We ran r2SCAN on copper substituting for aluminum at the coincidence interface of Al$_3$Sc(111) with Si-terminated zinc-blende (3C) SiC(111) (most favorable segregation site, 1 solute per 1.16 nm², supercell with 4:13 surface cells, rotation angle 13.9°, in-plane strains in SiC of 4.1% and 4.1%) (remark: an idealized interface, with no sites tried inside the SiC) and found that its distance from the Cu solute to the nearest Si atom is 2.66 Å, its distance from the Cu solute to the nearest Al atom is 2.66 Å, its distance from the Cu solute to the nearest Sc atom is 2.73 Å, its distance from the Cu solute to the nearest C atom is 3.54 Å, its Bader charge of the Cu solute is -0.80 e and its local magnetic moment of the Cu solute from Hirshfeld analysis is 0.00 Bohr magnetons.